{"compound": "monoclinic NbV2Se6", "space_group": "C2/m", "method": "r2SCAN+rVV10", "calculated band gap [eV]": 0.00}
{"compound": "tetragonal Hf2Ru5B2As", "space_group": "P4/mbm", "method": "r2SCAN", "energy of formation [eV/atom]": -0.71}
{"compound": "triclinic C14H32N2O8P2", "space_group": "P-1", "method": "r2SCAN+rVV10", "nearest neighbours (H–N) [Å]": 1.01, "nearest neighbours (C–H) [Å]": 1.10, "nearest neighbours (C–O) [Å]": 1.23, "nearest neighbours (H–P) [Å]": 1.42}
{"compound": "tetragonal ZrTi2Co3", "space_group": "P4/mmm", "method": "r2SCAN", "permittivity at 633 nm (ε1)": 11, "permittivity at 633 nm (ε2)": 20}
{"compound": "triclinic Ca2Mg(PO4)2·2H2O", "space_group": "P-1", "method": "GW (G0W0@r2SCAN)", "calculated band gap [eV]": 9.00}
{"compound": "orthorhombic CsCuO2", "space_group": "Cmcm", "method": "r2SCAN shifted to the HSE06 gap", "refractive index at 589 nm (along a)": 1.61, "refractive index at 589 nm (along b)": 1.96, "refractive index at 589 nm (along c)": 2.20}
{"compound": "orthorhombic NdNiGa", "space_group": "Pnma", "method": "r2SCAN", "mean Bader charge (Nd) [e]": 1.30, "mean Bader charge (Ni) [e]": -0.80, "mean Bader charge (Ga) [e]": -0.50}
{"compound": "La2Cu5Al5", "space_group": "Pmmm", "method": "r2SCAN", "mean Bader basin volume (La) [Å³]": 21.6, "mean Bader basin volume (Cu) [Å³]": 18.4, "mean Bader basin volume (Al) [Å³]": 14.4}
{"compound": "RbK2YbV2O8", "space_group": "P-3m1", "method": "r2SCAN", "effective density of valence states at 300 K [per cm³]": 1.3e+21, "distance to the next valence band of its spin [eV]": 0.00, "distance to the valence top of the other spin [eV]": 0.39}
{"compound": "tetragonal Ca2RhIr3Ga4", "space_group": "P-4m2", "method": "r2SCAN", "absorption of a small sphere in water (400 to 700 nm) [μm²/μm³]": 17, "absorption of a small sphere in water (700 to 1350 nm) [μm²/μm³]": 5.0}
{"compound": "tetragonal Zr2Ni2Al", "space_group": "P4/mbm", "method": "r2SCAN", "energy of formation [eV/atom]": -0.58}
{"compound": "orthorhombic Ba2CdBi2", "space_group": "Cmc21", "method": "r2SCAN+rVV10", "elastic constant (C11) [GPa]": 65.4, "elastic constant (C12) [GPa]": 24.4, "elastic constant (C13) [GPa]": 22.7, "elastic constant (C22) [GPa]": 49.3, "elastic constant (C23) [GPa]": 20.7, "elastic constant (C33) [GPa]": 32.7}